{"formula": "corundum (aluminum(III) oxide)", "case": "H at an interstitial site neighboring H at an interstitial site, charge 0, atom: Al with 6 O at 1.90 to 1.96 Å, 2.0 Å from the defect", "xc": "PBEsol ΔSCF on r2SCAN geometries", "remark": "such values missed their lab check, which had only other elements", "core-level Al 2p binding-energy shift (relative to the perfect crystal) [eV]": 0.22}
{"formula": "indium gallium zinc oxide (InGaZnO₄)", "sg": "P2/m, no. 10", "case": "Sn substitutional on In neighboring an Al substitutional on Ga, Ga and Zn ordered in rows, charge +1, on the In site with 6 O at 2.17 to 2.23 Å, atom: Al with 5 O at 1.80 to 2.05 Å, part of the defect", "xc": "r2SCAN ΔSCF", "remark": "such values missed their lab check, which had only other elements", "core-level Al 2p binding-energy shift (relative to Al on Ga's site at charge 0) [eV]": 0.32, "initial-state part of the Al 2p shift (relative to Al on Ga's site at charge 0) [eV]": 0.31, "final-state (screening) part of the Al 2p shift (relative to Al on Ga's site at charge 0) [eV]": 0.01}
{"formula": "wurtzite AlN", "sg": "P63mc", "case": "vacancy of N next to interstitial H, charge +2, atom: Al with 3 N at 1.83 to 1.84 Å, 2.0 Å from the defect", "xc": "PBEsol ΔSCF on r2SCAN geometries", "remark": "such values missed their lab check, which had only other elements; the H fills the vacancy", "core-level Al 2p binding-energy shift (relative to the perfect crystal) [eV]": 1.56}
{"formula": "HfZrO4", "sg": "Pc", "case": "Al on Hf's site next to C on O's site, polar orthorhombic phase, Hf and Zr in alternate (001) planes, charge +3, on the O site with 2 Hf at 2.04 to 2.13 Å and 1 Zr at 2.17 Å, atom: Al with 4 O at 1.80 to 1.93 Å, 1 C at 1.96 Å, 1 Hf at 2.89 Å and 1 Zr at 2.91 Å, part of the defect", "xc": "HSE06 ΔSCF on r2SCAN geometries", "remark": "such values missed their lab check, which had only other elements", "core-level Al 2p binding-energy shift (relative to Al on Hf's site at charge -1) [eV]": -0.38}
{"formula": "overlayer of Al₂O₃ on (001)-oriented In₀.₅Ga₀.₅As terminated by arsenic atoms", "case": "Al atom (bonded to 6 O at 1.86 to 2.15 Å; 3.0 Å into the amorphous Al2O3 from the interface) in a stack", "xc": "PBEsol ΔSCF on HSE06 geometries", "remark": "atoms' shifts narrowly missed their lab check; one small model of the interface; the alloy is an ordered stand-in; the frozen core made Al's shifts 12% off in test molecules", "core-level Al 2p binding-energy shift (relative to the mean line inside the amorphous Al2O3) [eV]": -0.19, "initial-state part of the Al 2p shift (relative to the mean line inside the amorphous Al2O3) [eV]": -0.04, "final-state (screening) part of the Al 2p shift (relative to the mean line inside the amorphous Al2O3) [eV]": -0.15}
{"formula": "monoclinic zirconium(IV) oxide", "sg": "P2₁/c, no. 14", "case": "N substitutional on O neighboring an Al substitutional on Zr, charge +2, on the O site with 3 Zr at 2.05 to 2.16 Å, atom: Al with 4 O at 1.82 to 1.91 Å and 1 N at 1.90 Å, part of the defect", "xc": "PBEsol ΔSCF on r2SCAN geometries", "remark": "such values missed their lab check, which had only other elements", "core-level Al 2p binding-energy shift (relative to Al on Zr's site at charge -1) [eV]": 0.01}
{"formula": "amorphous Al₂O₃ on an amorphous In₃GaZn₂O₈ substrate", "case": "Al atom (bonded to 4 O at 1.77 to 1.91 Å and 1 N at 1.99 Å; bonded to the added N; 5.1 Å into the amorphous Al2O3 from the interface) at an O vacancy with added N (charge -1; 5.3 Å into the amorphous Al2O3 from the interface) in a stack", "xc": "r2SCAN ΔSCF on HSE06 geometries", "remark": "atoms' shifts narrowly missed their lab check; one small model of the interface; the frozen core made Al's shifts 12% off in test molecules", "core-level Al 2p binding-energy shift (relative to the same atom without the defect) [eV]": -0.94}
{"formula": "amorphous Al₂O₃ on an amorphous SiO₂ substrate", "case": "Al atom (bonded to 1 H at 1.62 Å and 3 O at 1.73 to 1.82 Å; bonded to the added H; 4.6 Å into the amorphous Al2O3 from the interface) at interstitial H (charge -1; 5.4 Å into the amorphous Al2O3 from the interface) in a stack", "xc": "PBEsol ΔSCF on HSE06 geometries", "remark": "atoms' shifts narrowly missed their lab check; one small model of the interface; includes a wider rearrangement of the stack; atoms move off their sites; the frozen core made Al's shifts 12% off in test molecules", "core-level Al 2p binding-energy shift (relative to the mean line inside the amorphous Al2O3 without the defect) [eV]": -0.87, "initial-state part of the Al 2p shift (relative to the mean line inside the amorphous Al2O3 without the defect) [eV]": -0.74, "final-state (screening) part of the Al 2p shift (relative to the mean line inside the amorphous Al2O3 without the defect) [eV]": -0.13}
{"formula": "(001)Si/Al₂O₃ structure", "case": "Al atom (bonded to 4 O at 1.71 to 1.93 Å; 2.0 Å into the amorphous Al2O3 from the interface) in a stack", "xc": "PBEsol ΔSCF on HSE06 geometries", "remark": "atoms' shifts narrowly missed their lab check; one small model of the interface; the frozen core made Al's shifts 12% off in test molecules", "core-level Al 2p binding-energy shift (relative to the mean line inside the amorphous Al2O3) [eV]": -0.47, "initial-state part of the Al 2p shift (relative to the mean line inside the amorphous Al2O3) [eV]": -0.12, "final-state (screening) part of the Al 2p shift (relative to the mean line inside the amorphous Al2O3) [eV]": -0.35}
{"formula": "amorphous Al2O3 between Pt(111) electrodes", "case": "Al atom (bonded to 4 O at 1.75 to 1.81 Å; 5.4 Å into the amorphous Al2O3 from the electrode's outer plane) in a stack", "xc": "r2SCAN ΔSCF", "remark": "atoms' shifts narrowly missed their lab check; one small model of the interface; the shift's zero is unsure by a few tenths of an eV; the frozen core made Al's shifts 12% off in test molecules", "core-level Al 2p binding-energy shift (relative to the mean line 3 to 5.5 Å from the metal in the amorphous Al2O3) [eV]": 0.48}
{"formula": "coherently strained Al₀.₂₅Ga₀.₇₅N on GaN(0001)", "case": "Al atom (bonded to 1 H at 1.76 Å and 4 N at 1.93 to 2.00 Å; bonded to the added H; 0.9 Å into the Al0.25Ga0.75N from the interface at the N face (000-1) of GaN) at interstitial H (charge -1; 0.3 Å into the Al0.25Ga0.75N from the interface at the N face (000-1) of GaN) in a stack", "xc": "HSE06 ΔSCF", "remark": "atoms' shifts narrowly missed their lab check; one small model of the interface; the alloy is an ordered stand-in; the frozen core made Al's shifts 12% off in test molecules", "core-level Al 2p binding-energy shift (relative to the mean line inside the Al0.25Ga0.75N without the defect) [eV]": -0.65}
{"formula": "a-Al₂O₃-coated WSe₂ monolayer", "case": "Al atom (bonded to 5 O at 1.69 to 2.02 Å; 2.4 Å into the amorphous Al2O3 from the interface) in a stack", "xc": "r2SCAN ΔSCF on HSE06+D3(BJ) geometries", "remark": "atoms' shifts narrowly missed their lab check; one small model of the interface; the frozen core made Al's shifts 12% off in test molecules", "core-level Al 2p binding-energy shift (relative to the mean line inside the amorphous Al2O3) [eV]": -0.66}
{"formula": "rhombohedral lanthanum aluminium oxide", "case": "H at an interstitial site, charge +1, atom: Al with 6 O at 1.81 to 2.07 Å, 2.0 Å from the defect", "xc": "HSE06 ΔSCF on r2SCAN geometries", "remark": "such values missed their lab check, which had only other elements", "core-level Al 2p binding-energy shift (relative to the perfect crystal) [eV]": 0.37}
{"formula": "monoclinic hafnium(IV) oxide", "case": "F at an interstitial site neighboring an Al substitutional on Hf, charge -2, on the O site with 3 Hf at 2.04 to 2.14 Å, atom: Al with 5 O at 1.83 to 2.13 Å, part of the defect", "xc": "r2SCAN ΔSCF", "remark": "such values missed their lab check, which had only other elements", "core-level Al 2p binding-energy shift (relative to Al on Hf's site at charge -1) [eV]": -0.18, "initial-state part of the Al 2p shift (relative to Al on Hf's site at charge -1) [eV]": -0.23, "final-state (screening) part of the Al 2p shift (relative to Al on Hf's site at charge -1) [eV]": 0.05}
{"formula": "amorphous HfO₂ on an amorphous Al₂O₃ substrate", "case": "Al atom (bonded to 4 O at 1.71 to 1.72 Å; 2.2 Å from the defect's centre; 1.5 Å into the amorphous Al2O3 from the interface) at an O vacancy (charge +2; 1.9 Å into the amorphous Al2O3 from the interface) in a stack", "xc": "PBEsol ΔSCF on HSE06 geometries", "remark": "atoms' shifts narrowly missed their lab check; one small model of the interface; includes a wider rearrangement of the stack; the frozen core made Al's shifts 12% off in test molecules", "core-level Al 2p binding-energy shift (relative to the same atom without the defect) [eV]": 0.28, "initial-state part of the Al 2p shift (relative to the same atom without the defect) [eV]": 0.24, "final-state (screening) part of the Al 2p shift (relative to the same atom without the defect) [eV]": 0.04}
{"formula": "amorphous Al₂O₃ on an amorphous Si₃N₄ substrate", "case": "Al atom (bonded to 3 O at 1.82 to 1.98 Å and 2 N at 1.82 to 2.10 Å; 0.5 Å into the amorphous Si3N4 from the interface) in a stack", "xc": "PBEsol ΔSCF on HSE06 geometries", "remark": "atoms' shifts narrowly missed their lab check; one small model of the interface; the frozen core made Al's shifts 12% off in test molecules; the band offset between the layers probably has the wrong sign", "core-level Al 2p binding-energy shift (relative to the mean line inside the amorphous Al2O3) [eV]": -0.15, "initial-state part of the Al 2p shift (relative to the mean line inside the amorphous Al2O3) [eV]": 0.22, "final-state (screening) part of the Al 2p shift (relative to the mean line inside the amorphous Al2O3) [eV]": -0.37}
{"formula": "SnO(001) capped with amorphous Al₂O₃", "case": "Al atom (bonded to 5 O at 1.80 to 1.94 Å; 5.2 Å into the amorphous Al2O3 from the interface) in a stack", "xc": "PBEsol ΔSCF on HSE06+D3(BJ) geometries", "remark": "atoms' shifts narrowly missed their lab check; one small model of the interface; the frozen core made Al's shifts 12% off in test molecules", "core-level Al 2p binding-energy shift (relative to the mean line inside the amorphous Al2O3) [eV]": 0.30, "initial-state part of the Al 2p shift (relative to the mean line inside the amorphous Al2O3) [eV]": 0.35, "final-state (screening) part of the Al 2p shift (relative to the mean line inside the amorphous Al2O3) [eV]": -0.05}
{"formula": "Al2O3 on Al0.25Ga0.75N(0001)", "case": "Al atom (bonded to 3 O at 1.75 to 1.85 Å and 1 N at 1.88 Å; 3.6 Å from the defect's centre; 0.8 Å into the amorphous Al2O3 from the interface at the N face (000-1) of Al0.25Ga0.75N) at an O vacancy (charge 0; 2.9 Å into the amorphous Al2O3 from the interface at the N face (000-1) of Al0.25Ga0.75N) in a stack", "xc": "HSE06 ΔSCF", "remark": "atoms' shifts narrowly missed their lab check; one small model of the interface; the glass has partly ordered; the frozen core made Al's shifts 12% off in test molecules; includes this model's interface dipole", "core-level Al 2p binding-energy shift (relative to the mean line inside the Al0.25Ga0.75N without the defect) [eV]": 1.04}
{"formula": "Al₂O₃-on-GaN heterostructure with (0001) substrate orientation", "case": "Al atom (bonded to 5 O at 1.78 to 2.00 Å; 3.6 Å into the amorphous Al2O3 from the interface at the N face (000-1) of GaN) in a stack", "xc": "r2SCAN ΔSCF on HSE06 geometries", "remark": "atoms' shifts narrowly missed their lab check; one small model of the interface; the glass has partly ordered; the frozen core made Al's shifts 12% off in test molecules", "core-level Al 2p binding-energy shift (relative to the mean line inside the amorphous Al2O3) [eV]": -0.22}
{"formula": "amorphous Al2O3 between TiN(001) electrodes with 5.2 more O per nm²", "case": "added Al atom (bonded to 5 O at 1.84 to 2.02 Å and 1 N at 2.04 Å; 2.0 Å into the amorphous Al2O3 from the electrode's outer plane) at Al on Ti's site (2.0 Å into the amorphous Al2O3 from the electrode's outer plane) in a stack", "xc": "r2SCAN ΔSCF", "remark": "atoms' shifts narrowly missed their lab check; one small model of the interface; the stack has a lower, rebuilt form; includes a wider rearrangement of the stack; atoms move off their sites; the shift's zero is unsure by a few tenths of an eV; the frozen core made Al's shifts 12% off in test molecules", "core-level Al 2p binding-energy shift (relative to the mean line 3 to 5.5 Å from the metal in the amorphous Al2O3 without the defect) [eV]": 0.02}
{"formula": "zinc blende aluminium arsenide", "case": "As-on-Al antisite, charge 0, atom: Al with 4 As at 2.45 to 2.46 Å, 4.1 Å from the defect", "xc": "PBEsol ΔSCF on r2SCAN geometries", "remark": "such values missed their lab check, which had only other elements", "core-level Al 2p binding-energy shift (relative to the perfect crystal) [eV]": 0.00}
{"formula": "amorphous Al2O3 on amorphous InGaZnO4", "case": "Al atom (bonded to 3 O at 1.75 to 1.78 Å and 1 N at 1.83 Å; bonded to the added N; 0.5 Å into the amorphous Al2O3 from the interface) at an O vacancy with added N (charge 0; spin moment 1 μB; 0.6 Å into the amorphous InGaZnO4 from the interface) in a stack", "xc": "HSE06 ΔSCF", "remark": "atoms' shifts narrowly missed their lab check; one small model of the interface; the mean of any spin-split line; the frozen core made Al's shifts 12% off in test molecules", "core-level Al 2p binding-energy shift (relative to the mean line inside the amorphous Al2O3 without the defect) [eV]": -0.37}
{"formula": "sinoite (disilicon dinitride oxide)", "case": "N-site vacancy neighboring an Al substitutional on Si, charge 0, atom: Al with 1 O at 1.67 Å and 2 N at 1.78 Å, part of the defect", "xc": "HSE06 ΔSCF on r2SCAN geometries", "remark": "such values missed their lab check, which had only other elements", "core-level Al 2p binding-energy shift (relative to Al on Si's site at charge -1) [eV]": 1.78}
{"formula": "a-Al₂O₃ between two W(110) contacts (6.2 extra O/nm²)", "case": "Al atom (bonded to 3 O at 1.76 to 1.79 Å and 1 W at 2.81 Å; 3.3 Å from the defect's centre; 2.6 Å into the amorphous Al2O3 from the electrode's outer plane) at Cl on O's site (1.8 Å into the amorphous Al2O3 from the electrode's outer plane) in a stack", "xc": "PBEsol ΔSCF on r2SCAN geometries", "remark": "atoms' shifts narrowly missed their lab check; one small model of the interface; the stack has a lower, rebuilt form; includes a wider rearrangement of the stack; atoms move off their sites; the frozen core made Al's shifts 12% off in test molecules", "core-level Al 2p binding-energy shift (relative to the same atom without the defect) [eV]": -1.34, "initial-state part of the Al 2p shift (relative to the same atom without the defect) [eV]": -0.45, "final-state (screening) part of the Al 2p shift (relative to the same atom without the defect) [eV]": -0.89}
{"formula": "β-trisilicon tetranitride", "case": "O at an interstitial site neighboring an Al substitutional on Si, charge -1, atom: Al with 4 N at 1.84 to 1.95 Å and 1 O at 1.88 Å, part of the defect", "xc": "r2SCAN ΔSCF", "remark": "such values missed their lab check, which had only other elements", "core-level Al 2p binding-energy shift (relative to Al on Si's site at charge -1) [eV]": 0.28, "initial-state part of the Al 2p shift (relative to Al on Si's site at charge -1) [eV]": 0.28, "final-state (screening) part of the Al 2p shift (relative to Al on Si's site at charge -1) [eV]": 0.00}
{"formula": "amorphous Al2O3 between TaN(001) electrodes with 4.8 more O per nm²", "case": "Al atom (bonded to 5 O at 1.78 to 1.95 Å; 3.3 Å into the amorphous Al2O3 from the electrode's outer plane) in a stack", "xc": "r2SCAN ΔSCF", "remark": "atoms' shifts narrowly missed their lab check; one small model of the interface; the stack has a lower, rebuilt form; the shift's zero is unsure by a few tenths of an eV; the frozen core made Al's shifts 12% off in test molecules", "core-level Al 2p binding-energy shift (relative to the mean line 3 to 5.5 Å from the metal in the amorphous Al2O3) [eV]": -0.20}